Simulation summary

BaCu₂S₂ (space group No. 14) was studied in r²SCAN, where its calculated density equals 5.12 g/cm³, its ΔE vs. competing phases equals -7 meV atom⁻¹ and its energy of cohesion equals 4.28 eV atom⁻¹.
Within r²SCAN, Ge₂IrO₆ (space group No. 60) is found to have a calculated density of 8.26 g/cm³, a ΔE vs. competing phases of 110 meV atom⁻¹ and an energy of cohesion of 4.97 eV atom⁻¹.
ScIn₃S₆ (space group No. 6) was studied in r²SCAN+rVV10, where its calculated density equals 4.06 g/cm³, its ΔE vs. competing phases equals 53 meV atom⁻¹ and its energy of cohesion equals 4.14 eV atom⁻¹.
Within r²SCAN+rVV10, CPN3 (space group Cmcm) is found to have a calculated density of 2.50 g/cm³, a ΔE vs. competing phases of 270 meV atom⁻¹ and an energy of cohesion of 5.12 eV atom⁻¹.